Calculated properties

compound, space group, system, experimental value, method, calculated maximum gap around the Fermi energy [eV], calculated energy separation between the highest filled and lowest empty states [eV]
As2 Ba1 O8 Pt1, C2/m, -, -, PBEsol, 1.535, 1.535
Al3 As1 In1 P3, Amm2, "Sb_P defect (next to 3 Al and 1 In), 1 in 12", -, r²SCAN, 1.329, 1.329
Ga4 In2 Se1 Te5, -, 2D form, -, LDA, 1.490, 1.490
reidite (ZrSiO4), I41/a, -, "ZrSiO4 (body-centred tetragonal, I41/amd): band gap 6.5 eV (approximate)", LDA, 4.045, 4.045